Simulation summary

Crystal; Space group; Case; Method; Remark; Result
Co2HfNiSi5; #156; neutral V_Si center (site 4 of 5), 36-atom cell, chemical potentials of the pure elements; DFT (PBEsol); -; energy of formation 2.82 eV
RuPt4Cu2Al; P4/mmm; neutral Al-on-Ru antisite, 32-atom cell; PBEsol+DMFT; -; "max. long-lived d moment (PM state) 0.847 μB; largest unscreened (instantaneous) d-shell local moment 1.724 μB"
Pt5Pd; P4/mmm; (110) surface, 5.9 Å film; GAM; doubtful: it includes the strain energy of another functional's geometry; surface energy σ 1.59 J/m²
Al2Mo5; #166; -; HSE06 hybrid DFT; -; calculated energy gap 0.00 eV